Within MACE-MPA-0+D3(BJ) (machine-learned potential), monoclinic SnHf2GeO8 (Pm, #6) (remark: doubtful: the cell and its end members may not have kept one structure) is found to have an energy of mixing from HfSnO4 and HfGeO4 in the P21/m structure of 41.20 meV/atom.